At the r²SCAN+rVV10 level, trigonal NaPrSnSeS₂ (P3m1, trigonal) shows a density of 4.54 g/cm³.
According to r²SCAN, tetragonal Mg₂Cu₃Al₈Ge₂ (I4/mmm, tetragonal) has a density of 3.96 g/cm³, an energy above competing phases of 37 meV/atom, a cohesive energy of 3.61 eV/atom and a states at Fermi level of 0.28 per eV per atom.